r²SCAN predicts that hcp Sn [P63/mmc] has a density of states within about 0.2 eV of the Fermi energy of 0.517 states/eV per atom.

GGA-PBE predicts that Sc2In [P63/mmc] (+0.5% biaxial strain in the (11-20) plane) has a density of states within about 0.2 eV of the Fermi energy of 1.361 states/eV per atom, an elastic strain energy of 0.542 meV per atom and a half-trace of the in-plane stress tensor (compression negative) of 0.588 GPa.

LDA predicts that α-NiS [P63/mmc] ((0001) in-plane biaxial strain of -1%) has a density of states within about 0.2 eV of the Fermi energy of 0.576 states/eV per atom, a mean Fermi velocity ⟨v_F⟩ of 3.713 10⁵ m/s and an elastic strain energy of 2.219 meV per atom.

RPBE predicts that trigonal InGaNSb [P3m1] has a density of states within about 0.2 eV of the Fermi energy of 0.191 states/eV per atom.

r²SCAN predicts that hexagonal PdPt5 [P-6m2] has a density of states within about 0.2 eV of the Fermi energy of 1.773 states/eV per atom.

GGA-PBE gives Ti3CoPd2Ge3 [Amm2] (+1.5% shear strain between [010] and [001]) a density of states within about 0.2 eV of the Fermi energy of 0.778 states/eV per atom, an elastic strain energy of 0.753 meV per atom and a shear stress σ_s of 1.063 GPa.

LDA gives HfNbSe4 [P2/m] a density of states within about 0.2 eV of the Fermi energy of 0.437 states/eV per atom.

r²SCAN predicts that NiAs-type CrSb (ferromagnetic) has a density of states within about 0.2 eV of the Fermi energy of 0.470 states/eV per atom, a mean Fermi velocity ⟨v_F⟩ of 4.412 10⁵ m/s, a spin polarization around the Fermi energy of 75.19 % and a largest local spin magnetic moment μ_spin of 3.375 Bohr magnetons. Measurements on CrSb (NiAs type, P63/mmc) find an ordered moment of 2.8 μB (for Cr, neutron diffraction).

r²SCAN predicts that orthorhombic TiTa2Si6 [C222] (-1% axial strain in the [010] direction) has a density of states within about 0.2 eV of the Fermi energy of 0.221 states/eV per atom, an elastic strain energy of 1.665 meV per atom and an applied uniaxial stress (σ > 0 for tension) of -3.762 GPa.

SCAN gives L12 NbCo3 a density of states within about 0.2 eV of the Fermi energy of 0.713 states/eV per atom and a mean Fermi velocity ⟨v_F⟩ of 2.985 10⁵ m/s.

GGA-PBEsol gives orthorhombic MoPtNiAl3 [Amm2] (+1.2% axial strain in the [100] direction) a density of states within about 0.2 eV of the Fermi energy of 0.636 states/eV per atom, an elastic strain energy of 0.381 meV per atom and an applied uniaxial stress (σ > 0 for tension) of 1.181 GPa.

GGA-PBEsol predicts that B2 PdCu [Pm-3m] (remark: doubtful) has a density of states within about 0.2 eV of the Fermi energy of 0.707 states/eV per atom.

GGA-PBEsol predicts that Cr3TaCN3 [P3m1] (-1.6% uniaxial strain along [0001]) has a density of states within about 0.2 eV of the Fermi energy of 0.420 states/eV per atom, an elastic strain energy of 5.219 meV per atom and an applied uniaxial stress (σ > 0 for tension) of -11.96 GPa.

GGA-PBE predicts that rhombohedral TaVMoC2 [R3m] (under uniaxial strain of +4.5% in the [1-100] direction, other dimensions fixed) has a density of states within about 0.2 eV of the Fermi energy of 0.691 states/eV per atom, an elastic strain energy of 29.29 meV per atom and an applied uniaxial stress (σ > 0 for tension) of 17.29 GPa.

r²SCAN gives TaHfC [P3m1] a density of states within about 0.2 eV of the Fermi energy of 0.845 states/eV per atom and a mean Fermi velocity ⟨v_F⟩ of 3.242 10⁵ m/s.

r²SCAN+rVV10 gives rhombohedral PbZnSiS4 [R3m] (pressurized to 6 GPa) a density of states within about 0.2 eV of the Fermi energy of 0.262 states/eV per atom.